DFT results

Compound	Space group	Case	Functional	Remark	Result
Cd3 Hg1 Se4	Pmn2₁, No. 31	Cd-site Co, Wyckoff position 2a (0, 0.83, 0.5)	r2SCAN+rVV10 with HSE06 band edges	-	number of unpaired electrons per defect of charge 0 3
Sr4BiI5	C2/m	Bi vacancy	r2SCAN+rVV10 with HSE06 band edges	further charges may be stable	number of unpaired electrons per defect of charge +2 1; number of unpaired electrons per defect of charge +1 0.00
C₈H₂₀Cl₄N₂Pb	P2₁/c, No. 14	vacant H site, site multiplicity 4, Wyckoff letter e, coordinates 0.48 0.71 0.28	r2SCAN+rVV10 with HSE06 band edges	further charges may be stable; By its imaginary polar vibration the perfect crystal would distort at 0 K, and these numbers are for the undistorted form	number of unpaired electrons per defect of charge +1 0.00; number of unpaired electrons per defect of charge 0 1; number of unpaired electrons per defect of charge -1 0.00
Ba2MgAs2	Cmc21	As vacancy, site 4a at 0 0.44 0.8	r2SCAN+rVV10 with HSE06 band edges	-	number of unpaired electrons per defect of charge +2 1; number of unpaired electrons per defect of charge +1 0.00
Al1 Ge1 P1	P3m1, No. 156	vacant Al site, Wyckoff position 1a (0, 0, 0)	r2SCAN with HSE06 band edges	further charges may be stable	number of unpaired electrons per defect of charge +1 0.00; number of unpaired electrons per defect of charge 0 1; number of unpaired electrons per defect of charge -1 0.00; number of unpaired electrons per defect of charge -3 0.00
rock-salt CaSe	Fm-3m	interstitial Se	r2SCAN+rVV10 with HSE06 band edges	-	number of unpaired electrons per defect of charge +1 1; number of unpaired electrons per defect of charge 0 0.00
alpha-beryllium oxide	-	Cu in an interstitial position	r2SCAN with HSE06 band edges	further charges may be stable	number of unpaired electrons per defect of charge +3 2; number of unpaired electrons per defect of charge +2 1; number of unpaired electrons per defect of charge +1 0.00; number of unpaired electrons per defect of charge 0 1; number of unpaired electrons per defect of charge -1 0.00
PrOBr (praseodymium oxybromide)	P4/nmm, No. 129	native Br interstitial	r2SCAN+rVV10 with HSE06 band edges	-	number of unpaired electrons per defect of charge +1 0.00; number of unpaired electrons per defect of charge 0 1; number of unpaired electrons per defect of charge -1 0.00
B4 Ba2 Se13	P2₁/c, No. 14	Se-site P, site multiplicity 4, Wyckoff letter e, coordinates 0.04 0.15 0.84	r2SCAN with HSE06 band edges	further charges may be stable	number of unpaired electrons per defect of charge 0 1; number of unpaired electrons per defect of charge -1 0.00
forsterite (Mg2SiO4)	Pnma	N on O's site, site 4c at 0.41 0.25 0.27	r2SCAN with HSE06 band edges	-	number of unpaired electrons per defect of charge +1 2; number of unpaired electrons per defect of charge 0 1; number of unpaired electrons per defect of charge -1 0.00
Cd1 Mg5 O6	C2/m, No. 12	vacant Cd site	r2SCAN with HSE06 band edges	further charges may be stable	number of unpaired electrons per defect of charge -1 1; number of unpaired electrons per defect of charge -2 0.00
C1 N4 Si2	Aea2, No. 41	N on the Si site	r2SCAN with HSE06 band edges	-	number of unpaired electrons per defect of charge +1 0.00; number of unpaired electrons per defect of charge 0 1; number of unpaired electrons per defect of charge -1 0.00; number of unpaired electrons per defect of charge -2 1; number of unpaired electrons per defect of charge -3 0.00
Cd2 Na14 O9	P3̄, No. 147	Cd-site Li	r2SCAN with HSE06 band edges	further charges may be stable	number of unpaired electrons per defect of charge 0 1; number of unpaired electrons per defect of charge -1 0.00
Ag2 Ga2 Se3 Te1	C2, No. 5	Ga-site Fe	r2SCAN+rVV10 with HSE06 band edges	-	number of unpaired electrons per defect of charge 0 5; number of unpaired electrons per defect of charge -1 4
PbSb2O6-type calcium metaantimonate	-	O-site F	r2SCAN with HSE06 band edges	further charges may be stable	number of unpaired electrons per defect of charge +1 0.00; number of unpaired electrons per defect of charge 0 1
Cd1 Mg2 S3	Fdd2, No. 43	Mg-site Ni, Wyckoff position 8a (0, 0, 0)	r2SCAN with HSE06 band edges	further charges may be stable	number of unpaired electrons per defect of charge +1 3; number of unpaired electrons per defect of charge 0 2; number of unpaired electrons per defect of charge -1 1